DFT results

Y$_7$ScO$_{12}$ (C2/c, #15), electrons
functional: r2SCAN with spin–orbit coupling
Seebeck coefficient S at T = 900 K and doping concentration 1e+18 cm⁻³: -584 μV K⁻¹
Seebeck coefficient S at T = 900 K and doping concentration 1e+19 cm⁻³: -386 μV K⁻¹
Seebeck coefficient S at T = 900 K and doping concentration 1e+20 cm⁻³: -198 μV K⁻¹
Seebeck coefficient S at T = 900 K and doping concentration 1e+21 cm⁻³: -54 μV K⁻¹

Cu$_2$In$_2$Te$_3$S (C2, #5), electrons
functional: HSE06 with spin–orbit coupling
Seebeck coefficient S at T = 900 K and doping concentration 1e+18 cm⁻³: -384 μV K⁻¹
Seebeck coefficient S at T = 900 K and doping concentration 1e+19 cm⁻³: -213 μV K⁻¹
Seebeck coefficient S at T = 900 K and doping concentration 1e+20 cm⁻³: -132 μV K⁻¹